| Compound | Symmetry | Case | Theory | Volume [Å³/atom] |
|---|---|---|---|---|
| chalcopyrite magnesium germanium phosphide | - | under 4.5 GPa | GGA-PBEsol | 20.8 |
| Ti2PdCo | Pm, No. 6 | - | GGA-PBEsol | 14.1 |
| Cr2Mo3 | P4/mmm, No. 123 | under uniaxial strain of +1.2% in the [001] direction | GGA-PBEsol | 13.8 |
| Al2In2SeS3 | C2/m, No. 12 | - | GGA-PBEsol | 25.8 |